First-principles data

formula & symmetry & functional & result \\
\hline
MgMn2(PO4)2F2 & P-1 & r2SCAN+U & electrons per atom (filled shells, Mn 3d) 4.8; band centre from the valence band top (filled shells, Mn 3d) -3.33 eV; electrons per atom (filled shells, P 3p) 1.0; band centre from the valence band top (filled shells, P 3p) -5.46 eV; electrons per atom (filled shells, O 2p) 5.1; band centre from the valence band top (filled shells, O 2p) -3.28 eV \\
K2BaYF8 & I-4m2 & r²SCAN & electrons per atom (filled shells, F 2p) 5.6; band centre from the Fermi level (filled shells, F 2p) -1.10 eV \\
Ba12Ag6Au & R-3 & r²SCAN & electrons per atom (filled shells, Ba 5p) 6.0; band centre from the Fermi level (filled shells, Ba 5p) -14.76 eV; electrons per atom (filled shells, Ag 4d) 9.9; band centre from the Fermi level (filled shells, Ag 4d) -5.13 eV; electrons per atom (filled shells, Au 5d) 9.8; band centre from the Fermi level (filled shells, Au 5d) -5.15 eV \\
TaNbIr2Sn2 & Pm & r²SCAN & electrons per atom (filled shells, Ta 5d) 3.8; band centre from the valence band top (filled shells, Ta 5d) -2.14 eV; electrons per atom (filled shells, Nb 4d) 4.1; band centre from the valence band top (filled shells, Nb 4d) -2.04 eV; electrons per atom (filled shells, Ir 5d) 8.0; band centre from the valence band top (filled shells, Ir 5d) -3.00 eV \\
Am & Fm-3m & r²SCAN & electrons per atom (filled shells, Am 6d) 1.7; band centre from the Fermi level (filled shells, Am 6d) -1.28 eV; electrons per atom (filled shells, Am 5f) 6.7; band centre from the Fermi level (filled shells, Am 5f) -0.79 eV \\
LuPdGa & Pnma & r²SCAN & electrons per atom (filled shells, Ga 4s) 1.1; band centre from the Fermi level (filled shells, Ga 4s) -6.76 eV; electrons per atom (filled shells, Ga 4p) 2.4; band centre from the Fermi level (filled shells, Ga 4p) -2.68 eV \\
MnCrN2 & P63/mmc & r²SCAN & electrons per atom (filled shells, Mn 3d) 5.3; band centre from the Fermi level (filled shells, Mn 3d) -3.71 eV; electrons per atom (filled shells, Cr 3d) 4.5; band centre from the Fermi level (filled shells, Cr 3d) -3.32 eV; electrons per atom (filled shells, N 2p) 4.2; band centre from the Fermi level (filled shells, N 2p) -5.25 eV \\
BiNi2ScO6 & R3 & r2SCAN+U & electrons per atom (filled shells, Sc 3d) 1.1; band centre from the valence band top (filled shells, Sc 3d) -3.10 eV; electrons per atom (filled shells, O 2p) 5.0; band centre from the valence band top (filled shells, O 2p) -2.70 eV \\
D019 WIr3 & P6_3/mmc & r²SCAN & electrons per atom (filled shells, W 5d) 4.8; band centre from the Fermi level (filled shells, W 5d) -4.10 eV; electrons per atom (filled shells, Ir 5d) 7.8; band centre from the Fermi level (filled shells, Ir 5d) -4.23 eV \\
Y5Pd6In11 & Cmmm & r²SCAN & electrons per atom (filled shells, Y 4d) 1.9; band centre from the Fermi level (filled shells, Y 4d) -2.40 eV; electrons per atom (filled shells, Pd 4d) 9.3; band centre from the Fermi level (filled shells, Pd 4d) -3.46 eV; electrons per atom (filled shells, In 5s) 1.1; band centre from the Fermi level (filled shells, In 5s) -6.08 eV \\
BaPd4Si2 & P4_2/mnm & r²SCAN & electrons per atom (filled shells, Ba 5p) 5.9; band centre from the Fermi level (filled shells, Ba 5p) -13.14 eV; electrons per atom (filled shells, Pd 4d) 9.3; band centre from the Fermi level (filled shells, Pd 4d) -3.26 eV; electrons per atom (filled shells, Si 3p) 2.9; band centre from the Fermi level (filled shells, Si 3p) -3.42 eV \\
YNiSn2 & Immm & r²SCAN & electrons per atom (filled shells, Sn 5p) 2.9; band centre from the Fermi level (filled shells, Sn 5p) -3.25 eV \\
Cs2IrH4F10 & P2_1/c & r²SCAN & electrons per atom (filled shells, Cs 5p) 6.0; band centre from the valence band top (filled shells, Cs 5p) -6.29 eV; electrons per atom (filled shells, Ir 5d) 6.4; band centre from the valence band top (filled shells, Ir 5d) -3.18 eV; electrons per atom (filled shells, H 1s) 0.3; band centre from the valence band top (filled shells, H 1s) -7.86 eV \\
Ni6AuZn2 & C2/m & r²SCAN & electrons per atom (filled shells, Ni 3d) 8.9; band centre from the Fermi level (filled shells, Ni 3d) -1.85 eV; electrons per atom (filled shells, Au 5d) 9.7; band centre from the Fermi level (filled shells, Au 5d) -5.33 eV; electrons per atom (filled shells, Zn 3d) 10; band centre from the Fermi level (filled shells, Zn 3d) -7.42 eV \\
Cd3(BO3)(PO4) & Pna2_1 & r²SCAN & electrons per atom (filled shells, Cd 4d) 9.9; band centre from the valence band top (filled shells, Cd 4d) -6.32 eV; electrons per atom (filled shells, B 2p) 1.0; band centre from the valence band top (filled shells, B 2p) -4.08 eV; electrons per atom (filled shells, P 3p) 1.1; band centre from the valence band top (filled shells, P 3p) -5.16 eV \\
CuInSn2 & R3m & r²SCAN & electrons per atom (filled shells, Sn 5s) 1.5; band centre from the Fermi level (filled shells, Sn 5s) -7.00 eV; electrons per atom (filled shells, Sn 5p) 2.6; band centre from the Fermi level (filled shells, Sn 5p) -3.06 eV \\
LaAuGa3 & I-4m2 & r²SCAN & electrons per atom (filled shells, Ga 4s) 1.0; band centre from the Fermi level (filled shells, Ga 4s) -6.95 eV; electrons per atom (filled shells, Ga 4p) 2.2; band centre from the Fermi level (filled shells, Ga 4p) -3.39 eV \\
Mg2InVO6 & R3 & r²SCAN & electrons per atom (filled shells, In 5s) 0.5; band centre from the valence band top (filled shells, In 5s) -4.96 eV; electrons per atom (filled shells, In 5p) 0.7; band centre from the valence band top (filled shells, In 5p) -3.41 eV; electrons per atom (filled shells, V 3d) 2.8; band centre from the valence band top (filled shells, V 3d) -3.63 eV \\
Rb2Tl2Cl5 & Ima2 & r2SCAN+rVV10 & electrons per atom (filled shells, Rb 4p) 6.0; band centre from the Fermi level (filled shells, Rb 4p) -10.81 eV; electrons per atom (filled shells, Tl 6s) 1.7; band centre from the Fermi level (filled shells, Tl 6s) -4.64 eV; electrons per atom (filled shells, Tl 6p) 1.0; electrons per atom (filled shells, Cl 3p) 5.5 \\
BiAt & C2/m & r2SCAN+rVV10 & electrons per atom (filled shells, Bi 6s) 1.9; band centre from the valence band top (filled shells, Bi 6s) -10.52 eV; electrons per atom (filled shells, Bi 6p) 2.9; band centre from the valence band top (filled shells, Bi 6p) -2.45 eV; electrons per atom (filled shells, At 6p) 5.2; band centre from the valence band top (filled shells, At 6p) -2.46 eV \\
Li2Ti2NiPdGa2 & P-4m2 & r²SCAN & electrons per atom (filled shells, Ga 4s) 1.2; band centre from the valence band top (filled shells, Ga 4s) -6.75 eV; electrons per atom (filled shells, Ga 4p) 2.9; band centre from the valence band top (filled shells, Ga 4p) -2.35 eV \\
Y5CSe4 & I4/m & r²SCAN & electrons per atom (filled shells, Y 4d) 2.1; electrons per atom (filled shells, C 2p) 3.4; band centre from the Fermi level (filled shells, C 2p) -2.55 eV; electrons per atom (filled shells, Se 4p) 4.6; band centre from the Fermi level (filled shells, Se 4p) -4.99 eV \\
Sc2Ru3Sn & P-3m1 & r²SCAN & electrons per atom (filled shells, Sc 3d) 1.8; band centre from the Fermi level (filled shells, Sc 3d) -1.92 eV; electrons per atom (filled shells, Ru 4d) 7.6; band centre from the Fermi level (filled shells, Ru 4d) -1.72 eV; electrons per atom (filled shells, Sn 5s) 1.2; band centre from the Fermi level (filled shells, Sn 5s) -8.30 eV \\
BaLaAlSe4 & P2_1/m & r2SCAN+rVV10 & electrons per atom (filled shells, Se 4p) 4.9; band centre from the valence band top (filled shells, Se 4p) -2.10 eV \\